PET-MAD gives Hf₂ZnAl₃(10-11) surface (space group R-3m) a ΔE_ads of undissociated CH₄ (relaxed and computed with an ML potential) of -0.49 eV.
PET-MAD predicts that GaCr₄S₈(100) surface (space group F-43m) has a ΔE_ads of undissociated CH₄ (relaxed and computed with an ML potential) of -0.18 eV.
PET-MAD gives WTe₃O₁₂(110) surface (space group P-1) a ΔE_ads of undissociated CH₄ (relaxed and computed with an ML potential) of -0.44 eV.
PET-MAD predicts that the (111) surface of L12 MnPt3 (space group Pm-3m) has a ΔE_ads of undissociated CH₄ (relaxed and computed with an ML potential) of -0.24 eV.